formula  space group  method  result
Zr$_6$Co$_5$Ni  Immm, no. 71  r²SCAN  Zr–Co nearest-neighbor distance 2.77 Å; Zr–Ni nearest-neighbor distance 2.77 Å
NaEuP$_3$O$_9$  P$\bar{1}$, no. 2  r²SCAN  P–O nearest-neighbor distance 1.48 Å; Na–O nearest-neighbor distance 2.26 Å; Eu–O nearest-neighbor distance 2.46 Å